Calculated properties

Te4 V2 Zr1 [C2/m, no. 12] (lattice parameters set to TiV2Te4 values) was studied in PBEsol, where its nearest-neighbor distance averaged over all atoms equals 2.706 Å and its mean bond length between the Zr site and its 8 nearest neighbours equals 2.865 Å.
Within HSE06, titanite-type CaGe2O5 [C2/c, no. 15] (+3.6% shear, axes [100] and [010]) is found to have a nearest-neighbor distance averaged over all atoms of 1.835 Å, a minimum distance from Ca to its nearest neighbors of 2.287 Å and a first-shell Ca bond distance (max.) of 2.530 Å.
Within r2SCAN, Ba4 I2 Pb1 Se1 [P2/m, no. 10] (-4.5% equibiaxial strain in (001), other strain components zero) is found to have a nearest-neighbor distance averaged over all atoms of 3.347 Å, a minimum distance from Pb to its nearest neighbors of 3.304 Å and a first-shell Pb bond distance (max.) of 3.340 Å.
Cu2 Pt6 Zn1 [Fmmm, no. 69] (lattice parameters set to Au6Cu2Zn values) was studied in r2SCAN, where its nearest-neighbor distance averaged over all atoms equals 2.700 Å and its mean bond length between the Pt site and its 12 nearest neighbours equals 2.841 Å.
Within r2SCAN+D3(BJ), 1T-HfTe2 [P-3m1, no. 164] (+3.6% shear, axes [11-20] and [0001]) is found to have a nearest-neighbor distance averaged over all atoms of 2.873 Å, a minimum distance from Te to its nearest neighbors of 2.873 Å and a first-shell Te bond distance (max.) of 2.881 Å.
Al6 Co5 Pt1 [Cmmm, no. 65] (lattice parameters set to PtRu5Al6 values) was studied in r2SCAN, where its nearest-neighbor distance averaged over all atoms equals 2.543 Å and its mean bond length between the Co site and its 8 nearest neighbours equals 2.576 Å.
C4H8N2O4 [C2/m, no. 12] (+2.4% shear, axes [100] and [010]) was studied in HSE06+D3, where its nearest-neighbor distance averaged over all atoms equals 1.125 Å, its minimum distance from O to its nearest neighbors equals 1.253 Å and its first-shell O bond distance (max.) equals 1.254 Å.
La1 Pb1 Pd1 [P-6m2, no. 187] (lattice parameters set to LaPdGa values) was studied in r2SCAN, where its nearest-neighbor distance averaged over all atoms equals 2.807 Å and its mean bond length between the Pb site and its 3 nearest neighbours equals 2.579 Å.
Within r2SCAN, In6 S7 [P2_1/m, no. 11] (-2.25% equibiaxial strain in (010), other strain components zero) is found to have a nearest-neighbor distance averaged over all atoms of 2.589 Å, a minimum distance from In to its nearest neighbors of 2.519 Å and a first-shell In bond distance (max.) of 3.017 Å.
Within HSE06, chalcopyrite CdGeP2 [I-42d] (+4.5% biaxial strain in the (001) plane, other dimensions held) is found to have a nearest-neighbor distance averaged over all atoms of 2.461 Å, a minimum distance from Cd to its nearest neighbors of 2.666 Å and a first-shell Cd bond distance (max.) of 2.666 Å.
Within r2SCAN, Bi1 Cu3 [P6_3/mmc, no. 194] (lattice parameters set to Cu3Sn values) is found to have a nearest-neighbor distance averaged over all atoms of 2.536 Å and a mean bond length between the Bi site and its 12 nearest neighbours of 2.770 Å.
Ga1 Mg7 [P-6m2, no. 187] (lattice parameters set to Mg7Sn values) was studied in r2SCAN, where its nearest-neighbor distance averaged over all atoms equals 3.127 Å and its mean bond length between the Ga site and its 12 nearest neighbours equals 3.162 Å.
Al1 Ga1 O7 Zn4 [P6_3/mmc, no. 194] (+3% equibiaxial strain in (0001), other strain components zero) was studied in r2SCAN, where its nearest-neighbor distance averaged over all atoms equals 1.988 Å, its minimum distance from Zn to its nearest neighbors equals 1.998 Å and its first-shell Zn bond distance (max.) equals 2.004 Å.
HfWMn4 [F-43m] (+4.5% uniaxial strain along [111], other dimensions held) was studied in r2SCAN, where its nearest-neighbor distance averaged over all atoms equals 2.531 Å, its minimum distance from Hf to its nearest neighbors equals 2.798 Å and its first-shell Hf bond distance (max.) equals 3.006 Å.
Within r2SCAN, Mn7 O12 Sr1 [Im-3, no. 204] (-3% equibiaxial strain in (001), other strain components zero) is found to have a nearest-neighbor distance averaged over all atoms of 1.940 Å, a minimum distance from Sr to its nearest neighbors of 2.591 Å and a first-shell Sr bond distance (max.) of 2.646 Å.
Within HSE06, Al4 In2 P5 Sb1 [P3m1, no. 156] (+1.5% equibiaxial strain in (10-10), other strain components zero) is found to have a nearest-neighbor distance averaged over all atoms of 2.443 Å, a minimum distance from P to its nearest neighbors of 2.382 Å and a first-shell P bond distance (max.) of 2.574 Å.